Computed values

compound & symmetry & method & volume [Å³/atom] \\
\hline
Li2MgCdBi2 & P-4m2 & SG4 & 25.9 \\